Within PBEsol on HSE06 geometries, Al on Zn's site next to interstitial O in InGaZnO4 (space group P2/m) (Ga and Zn ordered in rows, charge 0, spin 1/2, about C1 symmetry, nucleus: In with 6 O at 2.16 to 2.23 Å, 3.44 Å from the atom with the most spin) (remark: this charge is never the stable one) is found to have a CQ(¹¹⁵In) of 133 MHz and a Voronoi spin population of the atom of 0.000 electrons.
Within PBEsol on HSE06 geometries, Cr_In in bixbyite In2O3 (space group #206) (charge +1, spin 1, on the In site with 6 O at a mean 2.19 Å, about C2 symmetry, nucleus: In with 6 O at 2.12 to 2.32 Å, 3.37 Å from the atom with the most spin, mean of 2 alike) is found to have a CQ(¹¹⁵In) of -98.3 MHz and a Voronoi spin population of the atom of 0.004 electrons.